First-principles data

According to HSE06 on r2SCAN geometries, a Zn atom (bonded to 4 O; 3.90 Å from the defect) at interstitial H (charge +1; as a hydroxyl; nearest metals Ga at 2.5 Å, Zn at 2.5 Å, Ga at 2.7 Å, Ga at 3.4 Å and In at 3.4 Å) in InGaZnO4 quenched into the amorphous state at 270 K ps⁻¹ (remark: such values missed their lab check; a learned potential made the glass) has a nuclear quadrupole coupling constant C_Q of ⁶⁷Zn of -33.3 MHz.